Simulation summary

When Cu3Be2O5 (C2, #5) is calculated with a test of r2SCAN+U's magnetic order (no splitting calculated) (remark: not an altermagnet), the average altermagnetic spin splitting (HSE06) is 0.000 eV.